formula  system  functional  remark  result
Ge-terminated Si(001)-(2×1), clean apart from the reaction site, with Ge as the top atomic layer  reaction SiHCl* → SiH* + Cl* (decomposition of an adsorbed fragment; the group's Cl moves to a surface Ge atom that is three or more bonds from its site) bridging neighbouring atoms of two dimers in one row (Ge and Ge), surface cell area 2.36 nm²  transition-state theory on RPBE//r²SCAN+rVV10  r2SCAN+rVV10 missed its lab check on barriers; the reference surface relaxed to a lower form  log10 of the rate constant of crossing the barrier in s⁻¹ (400 °C) 5.6; log10 of the rate constant of crossing the barrier in s⁻¹ (600 °C) 7.3; log10 of the rate constant of crossing the barrier in s⁻¹ (800 °C) 8.3; log10 of the rate constant of crossing the barrier in s⁻¹ (1000 °C) 9.1
hydroxylated α-cristobalite SiO2(101) with 4.9 single silanols per nm²  reaction O-H* + SbBr3 → O-SbBr2* + HBr (first ligand exchange), surface cell area 1.63 nm²  transition-state theory on ωB97M-V//r²SCAN+rVV10 with a CCSD(T) cluster correction  r2SCAN+rVV10 missed its lab check on barriers; a higher saddle may lie on the way; the products lie above the transition state  log10 of the rate constant of crossing the barrier in s⁻¹ (from the adsorbed state, 300 °C) 5.7; log10 of the rate constant of crossing the barrier in s⁻¹ (from the adsorbed state, 400 °C) 6.7
hydroxylated rutile-SnO2(110) carrying 4.7 terminal OH nm⁻² and 4.7 bridging OH nm⁻²  reaction O-H* + O-ZnEt* → (O)2Zn* + C2H6 (later ligand exchange; following O-H* + ZnEt2 → O-ZnEt* + C2H6; the grafted Zn is bonded to one O and one OH of the surface), surface cell area 1.29 nm²  transition-state theory on RPBE//r²SCAN+rVV10  r2SCAN+rVV10 missed its lab check on barriers; sensitive to the slab's thickness  log10 of the rate constant of crossing the barrier in s⁻¹ (100 °C) -1.4; log10 of the rate constant of crossing the barrier in s⁻¹ (200 °C) 1.5; log10 of the rate constant of crossing the barrier in s⁻¹ (300 °C) 3.4; log10 of the rate constant of crossing the barrier in s⁻¹ (400 °C) 4.7
Ge(100)-(2×1), with one H on each dimer atom  reaction Ge-H* + TiCl4 → Ge-Cl* + TiHCl3 (ligand's swap with surface hydrogen), 1.28 nm² cell  transition-state theory on HSE06-D3(BJ)//r²SCAN+rVV10  not checked against measurements; the products lie above the transition state  log10 of the rate constant of crossing the barrier in s⁻¹ (from the adsorbed state, 300 °C) 2.9; log10 of the rate constant of crossing the barrier in s⁻¹ (from the adsorbed state, 400 °C) 4.3
fluorinated α-Al2O3 (0001) surface with an F coverage of 10.2 nm⁻²  ligand transfer F* + Zn(CH3)2 → CH3* + ZnF(CH3), which hands CH3 to a top Al atom (originally bonded to 2 O and 2 F), surface unit cell of 1.37 nm²  transition-state theory on ωB97M-V//r²SCAN+rVV10  r2SCAN+rVV10 missed its lab check on barriers; the products lie above the transition state; the starting site has a lower form  log10 of the rate constant of crossing the barrier in s⁻¹ (from the adsorbed state, 150 °C) 10.9; log10 of the rate constant of crossing the barrier in s⁻¹ (from the adsorbed state, 250 °C) 11.1; log10 of the rate constant of crossing the barrier in s⁻¹ (from the adsorbed state, 350 °C) 11.2
F-terminated Si(111) with one F per top-layer Si atom  etch step (*Si)3Si• + PF5(g) → (*Si)3SiF + PF4(g) (the dangling bond taking F from PF5), surface unit cell of 1.15 nm²  transition-state theory on rev-vdW-DF2//r²SCAN+rVV10  r2SCAN+rVV10 missed its lab check on barriers; semilocal DFT tends to lower or remove radicals' barriers  log10 of the rate constant of crossing the barrier in s⁻¹ (from the adsorbed state, 25 °C) 0.0; log10 of the rate constant of crossing the barrier in s⁻¹ (from the adsorbed state, 250 °C) 5.1
OH-covered bixbyite In2O3(111), bridging OH site density 3.4 per nm²  reaction O-InMe2* + OH → O-InMe(OH)* + Me (ligand's substitution by a radical; following O-H* + InMe3 → O-InMe2* + CH4; the grafted In is bonded to one O and one OH of the surface), surface cell area 1.78 nm²  transition-state theory on r²SCAN+rVV10  not checked against measurements; a barrierless path may exist; a lower path may exist; the surface has already gained unpaired spins  log10 of the rate constant of crossing the barrier in s⁻¹ (from the adsorbed state, 100 °C) 11.1; log10 of the rate constant of crossing the barrier in s⁻¹ (from the adsorbed state, 200 °C) 11.4; log10 of the rate constant of crossing the barrier in s⁻¹ (from the adsorbed state, 300 °C) 11.6; log10 of the rate constant of crossing the barrier in s⁻¹ (from the adsorbed state, 400 °C) 11.8
β-Si3N4(0001) with 6.0 NH2 and 6.0 NH per nm²  reaction N-GaEt2* + NH3 + NH3 → N-GaEt(NH2)* + C2H6 + NH3 (co-reactant's ligand exchange; following N-H* + GaEt3 → N-GaEt2* + C2H6; the grafted Ga is bonded to one N and one NH2 of the surface), 1.50 nm² cell  transition-state theory on r²SCAN+rVV10  this method missed its lab check on barriers  log10 of the rate constant of crossing the barrier in s⁻¹ (from the adsorbed state, 100 °C) -11.4; log10 of the rate constant of crossing the barrier in s⁻¹ (from the adsorbed state, 200 °C) -6.7; log10 of the rate constant of crossing the barrier in s⁻¹ (from the adsorbed state, 300 °C) -3.7; log10 of the rate constant of crossing the barrier in s⁻¹ (from the adsorbed state, 400 °C) -1.6
m-HfO2(-111) (clean)  reaction SiCl3* → SiCl2* + Cl* (further dissociation; following Si2Cl6 → SiCl3* + SiCl3*; the grafted Si is bonded to one O of the surface; SiCl3 = trichlorosilyl), surface cell area 1.31 nm²  transition-state theory on HSE06-D3(BJ)//r²SCAN+rVV10  not checked against measurements  log10 of the rate constant of crossing the barrier in s⁻¹ (100 °C) 1.3; log10 of the rate constant of crossing the barrier in s⁻¹ (200 °C) 3.6; log10 of the rate constant of crossing the barrier in s⁻¹ (300 °C) 5.0; log10 of the rate constant of crossing the barrier in s⁻¹ (400 °C) 6.1
wurtzite ZnO(10-10), hydroxylated with 3.0 nm⁻² terminal OH, 3.0 nm⁻² bridging OH and 3.0 nm⁻² H2O  reaction O-H* + AlMe3 → O-AlMe2* + CH4 (first ligand exchange), surface cell area 1.34 nm²  transition-state theory on ωB97M-V//r²SCAN+rVV10  r2SCAN+rVV10 missed its lab check on barriers  log10 of the rate constant of crossing the barrier in s⁻¹ (from the adsorbed state, 100 °C) 5.1; log10 of the rate constant of crossing the barrier in s⁻¹ (from the adsorbed state, 200 °C) 6.8; log10 of the rate constant of crossing the barrier in s⁻¹ (from the adsorbed state, 300 °C) 7.9; log10 of the rate constant of crossing the barrier in s⁻¹ (from the adsorbed state, 400 °C) 8.7
a-Ta2O5 surface, OH coverage 4.7 nm⁻²  reaction O-H* + O-HfCl3* → (O)2HfCl2* + HCl (later ligand exchange; following O-H* + HfCl4 → O-HfCl3* + HCl; the grafted Hf is bonded to two O and one OH of the surface), surface cell area 1.27 nm²  transition-state theory on RPBE//r²SCAN+rVV10  r2SCAN+rVV10 missed its lab check on barriers; may be largely strain; one patch of a glass that a learned potential made; the products lie above the transition state; this method's largest rise lies between other states  log10 of the rate constant of crossing the barrier in s⁻¹ (100 °C) 6.6; log10 of the rate constant of crossing the barrier in s⁻¹ (200 °C) 8.0; log10 of the rate constant of crossing the barrier in s⁻¹ (300 °C) 8.9; log10 of the rate constant of crossing the barrier in s⁻¹ (400 °C) 9.5
θ-TaN(0001), with a full layer of NH in the places of the next N  reaction N-Ta(NtBu)(NEt2)2* + H → N-Ta(NtBu)(NEt2)* + HNEt2 (ligand's removal by a hydrogen atom; following N-H* + Ta(NtBu)(NEt2)3 → N-Ta(NtBu)(NEt2)2* + HNEt2; the grafted Ta is bonded to one N of the surface), surface cell area 0.89 nm²  transition-state theory on rev-vdW-DF2//r²SCAN+rVV10  not checked against measurements; its electronic state is in doubt  log10 of the rate constant of crossing the barrier in s⁻¹ (from the adsorbed state, 100 °C) 1.6; log10 of the rate constant of crossing the barrier in s⁻¹ (from the adsorbed state, 200 °C) 4.1; log10 of the rate constant of crossing the barrier in s⁻¹ (from the adsorbed state, 300 °C) 5.7; log10 of the rate constant of crossing the barrier in s⁻¹ (from the adsorbed state, 400 °C) 6.9
uncovered Pt(111) surface  reaction Co(C5H5)(CO)* → Co(C5H5)* + CO* (further dissociation; following CoCp(CO)2 → Co(C5H5)(CO)* + CO*; the grafted Co is bonded to three Pt of the surface), surface cell area 1.07 nm²  transition-state theory on RPBE//r²SCAN+rVV10  not checked against measurements; its electronic state is in doubt  log10 of the rate constant of crossing the barrier in s⁻¹ (from the start of the path, 100 °C) 8.6; log10 of the rate constant of crossing the barrier in s⁻¹ (from the start of the path, 200 °C) 9.6; log10 of the rate constant of crossing the barrier in s⁻¹ (from the start of the path, 300 °C) 10.2; log10 of the rate constant of crossing the barrier in s⁻¹ (from the start of the path, 400 °C) 10.6